DFT results

| formula | space group | theory | magnetic moment per atom [μB per atom] |
|---|---|---|---|
| Fe₂P₂O₇ | P1̄, No. 2 | r2SCAN+U | 0.0 |
| BaTi₂(P₂O₇)₂ | C2/c, No. 15 | r2SCAN+U | 0.1 |